Computed values

[DFT (r2SCAN)] 4H-carborundum, Ir interstitial (Ir_i), overall spin moment 1 μB when the defect charge is +2, 0 μB when it is +1, metastable arrangement when it is +1 (remark: one charge is never the lowest (negative U); this method missed its lab check): (+1/+2) defect level above the top of the valence band = 1.23 eV, (+1/+2) defect level below the bottom of the conduction band = 1.38 eV